* Na4ZnSb2 in R-3m: r²SCAN electron effective mass 0.19 mₑ